formula & space group & case & functional & e²qQ/h for ²⁵Mg [MHz] & site spin magnetisation (Voronoi-cell integration) [electrons] \\
\hline
MgO & Fm-3m & Pd on Mg's site, charge -1, spin 1/2, about D4h symmetry, nucleus: Mg with 6 O at 1.99 to 2.12 Å, 4.23 Å from the atom with the most spin, mean of 4 alike & DD-PBE0 on HSE06 geometries & -5.53 & 0.004 \\